the aqueous cleavage of the Hf-O bond of Hf(OSiH3)2(OH)-OSiH3 (a cluster model of a silicate of Hf) by HF2⁻, 3 further explicit waters, etchant at 1 mol/L, a path on which the metal first binds the new group; ωB97M-V/C-PCM//B3LYP-D4 (remark: this method missed its lab check; includes the metal's uptake of water; the metal may hold too few waters; forms with a further bridge, which can be much lower, were left out); IM3 free energy (ΔG) measured from the separate reactants at 25 °C with a new group other than water attached to the metal before bond cleavage: -116.0 kJ mol⁻¹; ΔG_TS4 relative to the sum of the isolated reactants (Hf-O scission, T = 25 °C): -64.2 kJ mol⁻¹; relative free energy of the product complex (PC) at 25 °C, with the sum of the isolated reactants set to zero: -120.1 kJ mol⁻¹
aqueous cleavage of the Si-N bond of Si(OPO(OH)2)(OH)2-NHSiH3 (a cluster model of nitride in phosphoric acid) by HF with H3PO4, associative reaction path, 1 M etchant as a preformed complex, 3 added explicit waters; ωB97M-V/C-PCM//B3LYP-D4 (remark: this method missed its lab check); Gibbs energy ΔG at 25 °C of the third intermediate (an adduct) referenced to infinitely separated reactants: -34.6 kJ mol⁻¹; ΔG_TS4 relative to the sum of the isolated reactants (Si-N scission, T = 25 °C): 8.2 kJ mol⁻¹; relative free energy of the product complex (PC) at 25 °C, with the sum of the isolated reactants set to zero: -88.0 kJ mol⁻¹